r²SCAN+rVV10//rev-vdW-DF2 run on the reaction MoF6* → MoF5* + F* on Mo(110) precovered with 7.1 F per nm², 1.12 nm² cell (remark: the same calculation in rev-vdW-DF2 missed its lab check on clean surfaces' barriers; the layer rearranges into a higher form than its reference, and a lower one may exist; it may split as it lands; no saddle, as the path falls straight to the products; further bonds break past the saddle; the top lies below the separated reactants or products) finished: energy of the highest point on the proposed reaction path with respect to the isolated adsorbed products = 1.75 eV
rev-vdW-DF2 run on AlClF adsorbed on Al-terminated Al3Ti(110) (remark: this method missed its lab check) finished: formation energy relative to Al(s), HCl(g), HF(g) and H2(g) = -3.67 eV
scalar-relativistic r²SCAN run on two-atom system of uncharged Mg and Rh in free space, lowest electronic state found, positive if the Rh end is positive finished: μ at 1.8 Å separation = -0.88 D, μ at 2 Å separation = -0.99 D, μ at 2.2 Å separation = -0.85 D
one-shot HSE06 on r²SCAN+rVV10 orbitals and geometries run on freestanding (001)-oriented tetragonal HfO2 (P42/nmc) thin film with a thickness of 6 cation layers, indexed on a 3.6 × 3.6 × 5.2 Å cell, with 1 HF taken up on each face per 25 Å² cell (remark: not checked against measurements) finished: energy of the uncleaved crystal above the bulk monoclinic phase (space group P21/c) = 155.5 meV per cation